benzene adsorbed on bare Ir(111), associative (non-dissociative) adsorption at 0.98 nm⁻² by r2SCAN+rVV10 => d_min(C_ads-Ir_surf) 2.17 Å, largest Δd(C-C) on adsorption 0.086 Å